Relaxed structures from a DFT study of the reaction Cu(dmap)2* → Cu(CH3N(CH3)CH2C(CH3)O)(dmap)* + H* on Al-terminated θ-CuAl2(001) precovered with 5.5 C2H5 per nm²

They can include metastable forms and reference structures, such as a clean host or a free molecule. Learned potentials proposed many of the starting structures, and made any amorphous part.

A slab (Al80C20Cu30H50), relaxed in rev-vdW-DF2 with the first 60 atoms held:
180
Lattice="13.5152 0 0 0 13.5152 0 0 0 27.5" pbc="T T F"
Al 2.275 0.068 6
Al 5.474 0.428 6
Al 13.447 2.275 6
Al 3.131 2.635 6
Al 7.681 2.771 6
Al 10.88 3.131 6
Al 5.338 4.978 6
Al 8.537 5.338 6
Al 13.087 5.474 6
Al 2.771 5.834 6
Al 10.744 7.681 6
Al 0.428 8.041 6
Al 4.978 8.177 6
Al 8.177 8.537 6
Al 2.635 10.384 6
Al 5.834 10.744 6
Al 10.384 10.88 6
Al 0.068 11.24 6
Al 8.041 13.087 6
Al 11.24 13.447 6
Cu 0 0 7.218
Cu 9.461 1.352 7.218
Cu 5.406 2.703 7.218
Cu 1.352 4.055 7.218
Cu 10.812 5.406 7.218
Cu 6.758 6.758 7.218
Cu 2.703 8.109 7.218
Cu 12.164 9.461 7.218
Cu 8.109 10.812 7.218
Cu 4.055 12.164 7.218
Al 3.987 0.924 8.435
Al 7.186 1.284 8.435
Al 11.736 1.419 8.435
Al 1.419 1.779 8.435
Al 9.393 3.627 8.435
Al 12.591 3.987 8.435
Al 3.627 4.122 8.435
Al 6.826 4.482 8.435
Al 1.284 6.33 8.435
Al 4.482 6.69 8.435
Al 9.033 6.826 8.435
Al 12.232 7.186 8.435
Al 6.69 9.033 8.435
Al 9.889 9.393 8.435
Al 0.924 9.529 8.435
Al 4.122 9.889 8.435
Al 12.096 11.736 8.435
Al 1.779 12.096 8.435
Al 6.33 12.232 8.435
Al 9.529 12.591 8.435
Cu 0 0 9.653
Cu 9.461 1.352 9.653
Cu 5.406 2.703 9.653
Cu 1.352 4.055 9.653
Cu 10.812 5.406 9.653
Cu 6.758 6.758 9.653
Cu 2.703 8.109 9.653
Cu 12.164 9.461 9.653
Cu 8.109 10.812 9.653
Cu 4.055 12.164 9.653
Al 2.325 0.082 10.745
Al 5.263 4.984 10.731
Al 8.475 5.275 10.735
Al 13.141 5.556 10.694
Al 10.387 10.913 10.745
Al 11.218 13.412 10.733
Al 5.499 0.418 10.826
Al 13.484 2.266 10.842
Al 3.179 2.657 10.848
Al 10.903 3.104 10.831
Al 10.702 7.695 10.754
Al 0.467 8.091 10.836
Al 4.953 8.166 10.836
Al 5.85 10.711 10.832
Al 7.62 2.687 10.906
Al 2.71 5.837 10.871
Al 8.13 8.57 10.868
Al 0.149 11.235 10.896
Al 8.093 13.091 10.854
Al 2.642 10.386 10.959
Cu 10.828 5.347 12.077
Cu 12.248 9.462 12.075
Cu 4.143 12.132 12.127
Cu 0.035 13.5 12.128
Cu 9.443 1.371 12.162
Cu 5.383 2.605 12.197
Cu 1.43 4.017 12.171
Cu 6.743 6.892 12.193
Cu 2.652 8.079 12.198
Cu 8.143 10.806 12.182
Al 1.776 1.65 12.929
Al 9.156 3.775 12.945
Al 12.662 3.968 12.949
Al 12.386 7.007 12.904
Al 11.858 11.813 12.939
Al 11.743 1.414 12.977
Al 4.415 6.365 12.965
Al 9.137 6.832 12.974
Al 10.045 9.371 12.992
Al 4.353 9.748 13.024
Al 6.492 12.479 12.973
Al 6.636 4.565 13.096
Al 1.981 12.465 13.3
Al 1.501 6.134 13.529
Al 9.336 12.73 13.53
Al 4.374 0.7 13.627
Al 7.341 1.587 13.603
Al 3.63 3.792 13.595
Al 0.671 8.873 13.587
Al 7.473 8.884 13.74
C 12.1 2.77 14.673
H 11.09 2.385 14.923
H 11.937 3.837 14.965
C 4.673 9.515 14.988
H 3.744 7.558 15.223
H 13.168 10.519 15.173
H 1.847 10.799 15.217
C 2.018 11.884 15.205
H 12.414 8.951 15.336
H 3.817 10.112 15.35
H 5.56 10.066 15.329
H 0.64 2.53 15.399
H 5.509 7.532 15.43
C 13.398 9.457 15.38
H 13.182 1.057 15.464
C 1.512 6.335 15.544
H 3.079 12.012 15.462
C 9.258 12.517 15.54
C 4.602 0.527 15.641
C 7.485 2.148 15.553
C 13.143 2.145 15.599
H 9.214 3.498 15.616
C 3.272 3.555 15.571
C 4.6 8.128 15.616
H 6.734 2.948 15.666
H 2.262 3.972 15.691
H 1.576 7.42 15.719
C 7.949 8.744 15.729
H 9.026 8.99 15.666
H 8.788 11.53 15.682
H 6.386 12.755 15.743
H 3.173 2.492 15.823
H 12.857 6.181 15.837
H 7.929 7.655 15.93
H 11.278 11.763 15.925
H 5.023 1.49 15.96
H 2.427 5.924 15.986
H 0.083 12.518 16.027
H 8.563 13.25 15.977
H 3.58 0.506 16.055
H 9.571 1.824 16.118
C 8.809 2.617 16.149
H 11.125 13.514 16.14
H 7.112 1.303 16.151
H 0.23 4.68 16.182
H 4.483 5.271 16.237
H 4.888 11.938 16.19
C 5.415 12.9 16.249
H 1.419 0.126 16.346
C 0.281 5.777 16.259
C 1.158 12.576 16.258
C 10.597 12.555 16.28
C 4.239 4.239 16.542
H 5.195 3.698 16.61
H 12.915 2.342 16.66
H 4.461 8.172 16.711
H 7.258 10.582 16.73
C 0.46 9.316 16.792
C 7.353 9.502 16.919
H 1.526 9.588 16.857
H 8.7 2.917 17.206
H 0.363 8.29 17.167
H 6.361 9.129 17.201
H 0.279 6.016 17.337
H 1.3 12.127 17.256
H 5.636 13.076 17.317
H 10.473 12.413 17.368
H 13.434 9.968 17.498
H 3.828 4.29 17.566
H 8 9.391 17.806
